Simulation summary

InGaZnO4 (P2/m), Hf on In's site next to Zn on Ga's site, Ga and Zn ordered in rows, charge +1, spin 1/2, on the In site with 6 O at a mean 2.19 Å, about Cs symmetry by DD-PBE0 on HSE06 geometries => net spin on all the Ga atoms -0.01 electrons, net spin on all the Hf atoms 0.00 electrons, net spin on all the In atoms 0.00 electrons, net spin on all the O atoms 1.01 electrons, net spin on all the Zn atoms 0.00 electrons
GaP, Ru on the Ga site, charge state -1, S = 1, approximately C_3v symmetry by PBEsol on HSE06 geometries (remark: the ground state is unsure) => net spin on all the Ga atoms 0.38 electrons, net spin on all the P atoms 0.74 electrons, net spin on all the Ru atoms 0.88 electrons
beta-Ga2O3, Mo on the Ga site, net charge +2, electron spin 1/2, host Ga site with 6 bonds to O averaging 2.00 Å, symmetry close to Cs by PBEsol on HSE06 geometries => net spin on all the Ga atoms 0.06 electrons, net spin on all the Mo atoms 0.76 electrons, net spin on all the O atoms 0.18 electrons
GaN, complex formed by Mn on the Ga site and a N monovacancy, defect charge +1, total spin 2, approximate point group Cs by DD-PBE0 on HSE06 geometries => net spin on all the Ga atoms 0.15 electrons, net spin on all the Mn atoms 3.81 electrons, net spin on all the N atoms 0.04 electrons
alpha-quartz SiO2, complex formed by Ga on the Si site and S on the O site, charge state +2, total spin 1/2, approximate point group C1 by r²SCAN on HSE06 geometries => net spin on all the Ga atoms 0.00 electrons, net spin on all the O atoms 0.30 electrons, net spin on all the S atoms 0.69 electrons, net spin on all the Si atoms 0.00 electrons
tetragonal rutile SnO2, complex formed by Ga on the Sn site and In on the Sn site, net charge -1, electron spin 1/2, roughly Cs local symmetry by PBEsol on HSE06 geometries => net spin on all the Ga atoms -0.01 electrons, net spin on all the In atoms 0.00 electrons, net spin on all the O atoms 1.03 electrons, net spin on all the Sn atoms -0.02 electrons